We ran LAK on r2SCAN geometries on an In atom (bonded to 4 O; to 5 O without the defect; 3.75 Å from the defect) at an O vacancy (charge +2; the missing O was bonded to 1 In and 2 Ga; nearest metals In at 1.9 Å, Ga at 2.5 Å, Ga at 2.6 Å, Ga at 3.0 Å and Ga at 3.3 Å) in amorphous In-Ga-Zn oxide (In:Ga:Zn = 2:3:1) (remark: such values missed their lab check, which had only other elements; a learned potential made the glass) and found that its ¹¹⁵In NQCC (C_Q) is -249 MHz.

When O diffusion in tetragonal MoSi₂ from the subsurface toward the Si-terminated (112) facet (O coverage 9.7 atoms/nm² (8 per cell), most weakly bound atom moving from its most stable subsurface site (depth ≤ 2.15 Å) to its most stable surface site, the rest staying adsorbed) is calculated with RPBE on rescaled rev-vdW-DF2 geometries (remark: not checked against measurements; the layer reconstructs the surface, and other reconstructions may be lower; a whole plane shifted sideways, so it may depend on the slab's size; metastable, as a structure with a displaced host atom lies over 1 eV lower), the energy barrier for the entire pathway, neglecting zero-point vibrational energy is 0.30 eV.

When the reaction O-SiH2Me* + NH3 → O-SiHMe(NH2)* + H2 (co-reactant's ligand exchange; following O-H* + SiH3Me → O-SiH2Me* + H2; the grafted Si is bonded to one O of the surface) on (101) surface of α-cristobalite SiO₂ with 4.9 Q³ silanols per nm² (periodic cell with a 1.63 nm² cross section) is calculated with transition-state theory on RPBE//r2SCAN+rVV10 (remark: r2SCAN+rVV10 missed its lab check on barriers; a higher saddle may lie on the way), the log10 of the number of barrier crossings per second per free site from the gas at 1 Torr and 100 °C is -13.9, the log10 of the number of barrier crossings per second per free site from the gas at 1 Torr and 200 °C is -10.9, the log10 of the number of barrier crossings per second per free site from the gas at 1 Torr and 300 °C is -9.0, the log10 of the number of barrier crossings per second per free site from the gas at 1 Torr and 400 °C is -7.6, the log10 of the rate constant (s⁻¹) for reaction from the adsorbed state at 100 °C is -8.0 and the log10 of the rate constant (s⁻¹) for reaction from the adsorbed state at 200 °C is -4.1.

We ran r2SCAN on r2SCAN+rVV10 geometries on a C atom (in C7H5CoO2; bonded to O and Co, and to N of the surface) of reacted CoCp(CO)2 (turned into C7H7CoNO2 (with NH2 from the slab, on Hf)) on amine-functionalized monoclinic HfO₂(001) bearing 3.8 bridging NH₂ and 3.8 bridging OH groups per square nanometer (adsorption density 0.95 nm⁻²) (remark: the surface is metastable, as it has a lower form; other products may be lower; less sure, as electrons probably drifted into a level that the hole pulls down) and found that its final-state partial charge on C from Bader analysis, including the charge of the core hole is 0.19 e and its extra electrons in the adsorbate's Bader volumes with the core hole relative to the ground state (overestimate of charge transfer) is 0.87.

We ran LAK on r2SCAN geometries on InN (P63mc) at a doping level of 2.0×10²¹ cm⁻³ (6.25% substitution of N by S) (non-SOC calculation, ordered array of neutral impurities, host at its undoped r2SCAN lattice constants) (remark: not checked against measurements) and found that its scattering potential of the dopant for conduction electrons (product of cell volume and r.m.s. matrix element, wave vector change 0.55 Å⁻¹, 1.44 eV from the band edge) is 34 eV Å³.

When an In atom (bonded to 6 O; 2.65 Å from the defect) at interstitial H (charge +1; as a hydroxyl; nearest metals Ga at 2.5 Å, In at 2.7 Å, In at 2.7 Å, Ga at 2.8 Å and In at 3.1 Å) in In-Ga-O in the amorphous phase (In:Ga at. ratio 1:1) is calculated with LAK on r2SCAN geometries (remark: such values missed their lab check, which had only other elements; a learned potential made the glass), the ¹¹⁵In NQCC (C_Q) is 199 MHz.

When the reaction AlCl2* → AlCl* + Cl* on Al/Cu-terminated η2-CuAl(001) (axes b < c < a) is calculated with optB88-vdW//rev-vdW-DF2 (remark: the same calculation in rev-vdW-DF2 missed its lab check), the activation energy (Ea) relative to the adsorbed reactant state is 0.31 eV.

We ran r2SCAN+rVV10 on an m-ZrO₂ (1̄11) slab in vacuum (P21/c, 6 cation layers) (bare, doped with 1 La for Zr and 1 F for O per 44 Å² cell, dopants in the middle layers) (remark: not checked against measurements) and found that its mean doping-induced bond-vector change in cation layer 1 from the surface, averaged over both faces is 0.03 Å, its mean doping-induced bond-vector change in cation layer 2 from the surface, averaged over both faces is 0.06 Å and its mean doping-induced bond-vector change in cation layer 3 from the surface, averaged over both faces is 0.17 Å.

When the gas-phase dissociative ionization e⁻ + SeMe(NHtBu) → SeMe⁺ + NHtBu + 2 e⁻ is calculated with r2SCAN-D4//ωB97X-D3(BJ) (remark: not checked against measurements), the thermodynamic energy threshold E_thr at 0 K is 10.92 eV.

When the reaction SiH3Cl* → SiH2Cl* + H* on Si-terminated PtSi(011) (axes b < a < c) precovered with 3.8 CH3 per nm² (simulation cell of 1.58 nm² in the surface plane) is calculated with rev-vdW-DF2 (remark: not checked against measurements), the energy of reaction with all species adsorbed separately is -1.29 eV.

We ran r2SCAN on HSE06 geometries on the Ti(Si)-P(Si) complex in beta-silicon nitride (space group P6₃/m) (charge -2, spin 1/2, about C1 symmetry, nucleus: Si with 4 N at 1.68 to 1.75 Å, 3.1 Å from the atom with the most spin, the lower in isotropic coupling's size of 2 such) (remark: the isotropic part lacks core polarization) and found that its ²⁹Si isotropic hf coupling (Axx + Ayy + Azz)/3 is -24.2 MHz and its anisotropic HF interaction constant b for ²⁹Si (defined by A∥ = a + 2b) is -0.50 MHz.

When a Ga atom (bonded to 5 O; 3.74 Å from the defect) at an O vacancy with one H 3.6 Å away (charge -1; as H on metal; the missing O was bonded to 3 In; the metals nearest to the vacant site are Ga at 1.7 Å, In at 1.7 Å, In at 2.3 Å, In at 3.1 Å and In at 3.1 Å) in amorphous In-Ga-Zn oxide (In:Ga:Zn = 3:1:1) is calculated with HSE06 on r2SCAN geometries (remark: such values missed their lab check; a learned potential made the glass; it may ionize in a larger cell; metals trap two of the electrons, and in HSE06 such forms are almost never as stable as charge +1; the sign means little, as η is near 1), the ⁷¹Ga quadrupole coupling C_Q (eQV_zz/h) is -18.0 MHz.